| Crystal | Symmetry | Method | Result |
|---|---|---|---|
| ScNiIn₂ | Cmcm | r2SCAN | unscreened intraband plasma energy 3.80 eV; minimum unscreened plasma energy over polarizations 3.19 eV; ħω of the lowest plasmon 12.81 eV; plasmonic figure of merit −ε′/ε″ at 633 nm 0.01; total solar absorptance of an opaque surface 45 %; fraction of daylight transmitted by a 10-nm-thick film 28 % |
| LaMgPd₂In₄ | Amm2 | r2SCAN | unscreened intraband plasma energy 3.74 eV; minimum unscreened plasma energy over polarizations 3.51 eV; ħω of the lowest plasmon 11.99 eV; plasmonic figure of merit −ε′/ε″ at 633 nm 0.23; total solar absorptance of an opaque surface 38 %; fraction of daylight transmitted by a 10-nm-thick film 23 % |
| CaRhPdGa₂ | I4̄m2 | r2SCAN | unscreened intraband plasma energy 4.83 eV; minimum unscreened plasma energy over polarizations 4.38 eV; ħω of the lowest plasmon 13.01 eV; plasmonic figure of merit −ε′/ε″ at 633 nm 0.30; total solar absorptance of an opaque surface 38 %; fraction of daylight transmitted by a 10-nm-thick film 28 % |
| Fe3Pt | Pmmm | r2SCAN | unscreened intraband plasma energy 6.19 eV; minimum unscreened plasma energy over polarizations 5.66 eV; plasmonic figure of merit −ε′/ε″ at 633 nm 0.16; total solar absorptance of an opaque surface 35 %; fraction of daylight transmitted by a 10-nm-thick film 21 %; hyperbolic window width 0.00 eV |
| C15 GdNi₂ | - | r2SCAN | unscreened intraband plasma energy 3.13 eV; ħω of the lowest plasmon 13.14 eV; plasmonic figure of merit −ε′/ε″ at 633 nm 0.19; total solar absorptance of an opaque surface 38 %; fraction of daylight transmitted by a 10-nm-thick film 20 %; mean interband ε″ (800–2500 nm) 51 |
| YSc₂Ir₉ | R3̄m | r2SCAN | unscreened intraband plasma energy 3.18 eV; minimum unscreened plasma energy over polarizations 3.03 eV; ħω of the lowest plasmon 14.80 eV; plasmonic figure of merit −ε′/ε″ at 633 nm 0.19; total solar absorptance of an opaque surface 33 %; fraction of daylight transmitted by a 10-nm-thick film 14 % |
| CaCuGaGe₂ | I4̄m2 | r2SCAN | unscreened intraband plasma energy 3.54 eV; minimum unscreened plasma energy over polarizations 3.12 eV; ħω of the lowest plasmon 14.54 eV; total solar absorptance of an opaque surface 45 %; fraction of daylight transmitted by a 10-nm-thick film 16 %; hyperbolic window width 0.00 eV |
| SrNi₃Pd₄O₁₂ | Im3̄ | r2SCAN+U | unscreened intraband plasma energy 1.49 eV; total solar absorptance of an opaque surface 62 %; fraction of daylight transmitted by a 10-nm-thick film 39 %; mean interband ε″ (800–2500 nm) 7.9 |
| LaPtAuIn | F4̄3m | r2SCAN | unscreened intraband plasma energy 6.17 eV; ħω of the lowest plasmon 12.09 eV; plasmonic figure of merit −ε′/ε″ at 633 nm 1.4; total solar absorptance of an opaque surface 31 %; fraction of daylight transmitted by a 10-nm-thick film 52 %; mean interband ε″ (800–2500 nm) 33 |
| LaY₂HfN₄ | P2/m | r2SCAN | unscreened intraband plasma energy 4.57 eV; minimum unscreened plasma energy over polarizations 4.39 eV; ħω of the lowest plasmon 1.64 eV; interband absorption onset energy 0.72 eV; above-plasmon transparency window width 0.44 eV; total solar absorptance of an opaque surface 56 % |
| Fe₂Ga | P6̄2m | r2SCAN | unscreened intraband plasma energy 5.64 eV; minimum unscreened plasma energy over polarizations 5.19 eV; ħω of the lowest plasmon 16.17 eV; plasmonic figure of merit −ε′/ε″ at 633 nm 0.17; total solar absorptance of an opaque surface 37 %; fraction of daylight transmitted by a 10-nm-thick film 25 % |
| Sr₂Ni₄GeAs₃ | P4̄m2 | r2SCAN | unscreened intraband plasma energy 4.26 eV; minimum unscreened plasma energy over polarizations 3.19 eV; ħω of the lowest plasmon 15.29 eV; plasmonic figure of merit −ε′/ε″ at 633 nm 0.48; total solar absorptance of an opaque surface 43 %; fraction of daylight transmitted by a 10-nm-thick film 47 % |